First-principles data

Q: What does r²SCAN give for a Zn atom (bonded to 5 O; 3.91 Å from the defect) at an O vacancy holding one H (charge -1; as H on metal; the missing O was bonded to 1 Ga and 2 Zn; nearest metals Zn at 1.5 Å, Ga at 1.6 Å, Zn at 1.9 Å, Ga at 3.2 Å and Zn at 3.2 Å) in amorphous Ga-Zn oxide (Ga:Zn = 1:2) (remark: such values missed their lab check; a learned potential made the glass; metals trap two of the electrons, and in HSE06 such forms are almost never as stable as charge +1)?
A: The quadrupole coupling C_Q of ⁶⁷Zn is -30.3 MHz and the field-gradient asymmetry η is 0.79.

Task: estimate the r²SCAN result for a Zn atom (bonded to 3 O and 1 H; to 4 O without the defect; 1.67 Å from the defect) at an O vacancy holding one H (charge +1; as H on metal; the missing O was bonded to 5 Zn; nearest metals Zn at 1.9 Å, Zn at 2.0 Å, Zn at 2.1 Å, Zn at 2.4 Å and Zn at 2.5 Å) in In-Zn-O in the amorphous phase (In:Zn at. ratio 1:2) (remark: such values missed their lab check; a learned potential made the glass).
Answer: quadrupole coupling C_Q of ⁶⁷Zn -14.5 MHz and field-gradient asymmetry η 0.82

Q: What does LAK on r2SCAN geometries give for a Zn atom (bonded to 4 O at 1.91 to 2.14 Å) in Ga-Zn-O in the amorphous phase (Ga:Zn at. ratio 1:1) (defect-free, quenched sample 8) (remark: such values missed their lab check; a learned potential made the glass)?
A: The quadrupole coupling C_Q of ⁶⁷Zn is 29.0 MHz.

Task: estimate the HSE06 on r2SCAN geometries result for a Zn atom (bonded to 4 O; 3.35 Å from the defect) at interstitial H (charge -1; as H on metal; nearest metals Zn at 1.6 Å, Zn at 1.9 Å, Zn at 2.1 Å, Zn at 3.0 Å and Zn at 3.1 Å) in In-Zn-O in the amorphous phase (In:Zn at. ratio 1:5) (remark: such values missed their lab check; a learned potential made the glass; usually not the lowest form at this charge).
Answer: quadrupole coupling C_Q of ⁶⁷Zn -20.8 MHz